Simulation summary

We ran r2SCAN on TaIr5Zn2 (space group No. 139) and found that its ΔHf is -0.48 eV/atom. We ran a learned potential, on slabs that it relaxed and DFT didn't on Ba2YBiO6 (space group No. 148) and found that its area-weighted surface energy of the Wulff shape (MLIP-relaxed slabs, no DFT relaxation) is 1.28 J/m^2, its Wulff area fraction of the main facet family from slabs relaxed with a machine-learning potential but not with DFT is 35 %, its equilibrium morphology flatness from MLFF-optimised slabs without DFT re-optimisation is 1.02, its Wulff shape elongation (MLIP-relaxed slabs, no DFT relaxation) is 1 and its ECS sphericity from MLFF-relaxed slabs without DFT relaxation is 0.94.